Simulation summary

Q: What does DFT (PBEsol) give for cubic LiScPdGe (space group P-43m) ((111) biaxial strain, ε = -1.5%)?
A: The calculated band gap is 0.00 eV.

Task: estimate the DFT (PBEsol) result for rhombohedral Sc4CoPt2Pd (space group R-3m).
Answer: density of states within about 0.2 eV of the Fermi level 0.620 states/eV per atom

Task: estimate the rev-vdW-DF2 result for cotunnite (PbCl2) (space group Pnma) (shear strain of +2.25% between the [010] and [100] directions).
Answer: electron effective mass 0.96 m_e

Task: estimate the MACE-MPA-0 (machine-learned potential) result for orthorhombic Pd4NiCuSn2 (space group Pmmm) (remark: without LO-TO splitting).
Answer: highest zone-center phonon 193 cm-1

Task: estimate the DFT (PBEsol) result for trigonal Fe2Mn3Pt (space group P-3m1) (-3.6% biaxial (0001) strain at constant perpendicular cell length) (remark: doubtful).
Answer: energy relative to the unstrained cell 61.28 meV/atom

Task: estimate the HSE06 hybrid DFT result for tetragonal MnPtNi2 (space group P4/mmm) (2.5 GPa).
Answer: calculated band gap 0.00 eV

Task: estimate the DD-r2SCANH result for triclinic C10H10O4S2 (space group P-1) (4 GPa).
Answer: calculated smallest direct gap 5.018 eV

Task: estimate the HSE06 hybrid DFT result for cubic BaSrAgP (space group F-43m).
Answer: calculated band gap 0.52 eV

Task: estimate the DFT (PBEsol) result for tetragonal Ba2TaGeO6 (space group P4/mmm).
Answer: density of states within about 0.2 eV of the Fermi level 0.076 states/eV per atom, shear modulus (Hill average) 90.84 GPa, Young's modulus (Hill average) 222.5 GPa, elastic constant C11 315.8 GPa, elastic constant C12 91.57 GPa and elastic constant C13 71.89 GPa

Task: estimate the DFT (PBEsol) result for rhombohedral MgInAsSe (space group R3m) (remark: without LO-TO splitting).
Answer: highest zone-center phonon 280 cm-1

Task: estimate the r2SCAN meta-GGA result for orthorhombic Al2NbB4 (space group Immm).
Answer: formation energy -0.26 eV/atom

Task: estimate the PET-OMAD-S (machine-learned potential) result for tetragonal Ta8Ru (space group I4/mmm) ((100) biaxial strain, ε = +3%).
Answer: energy relative to the unstrained cell 22.15 meV/atom and mean in-plane stress, positive in tension 6.955 GPa